Computed values

PBEsol gives LuB2C2 (P4/mbm) a formation energy of -0.44 eV per atom. rev-vdW-DF2 predicts that Sc2Se3 (scandium(III) selenide) (P-3m1) has a formation energy of -1.69 eV per atom. LDA gives Ga6IrCa (P4/mmm) (remark: doubtful: it includes the strain energy of another functional's geometry) a formation energy of -0.41 eV per atom. MACE-MPA-0 (machine-learned potential) gives Ru5Ni3 (C2/m) a formation energy of 0.17 eV per atom.